Simulation summary

GLLB-SC gives InAlScGaN4 (Cm, no. 8) (remark: doubtful) a hole conductivity effective mass (directional harmonic mean) of 0.690 m0.
DFT (LDA) gives SnGe4SeTe4 (Cm) a hole conductivity effective mass (directional harmonic mean) of 0.231 m0.